DFT results

formula & system & functional & remark & length of the longest Co-C bond within the adsorbed species [angstrom] & C–O bond length in the adsorbate [angstrom] & Co–N bond length in the adsorbate [angstrom] & N–O bond length in the adsorbate [angstrom] \\
\hline
Co(CO)$_3$(NO) adsorbate on Si-terminated CoSi$_2$(111) bearing 8.1 H atoms nm⁻² & surface cell area 1.12 nm² & rev-vdW-DF2 & the layer rearranges into a lower form than its reference & 1.80 & 1.15 & 1.65 & 1.16 \\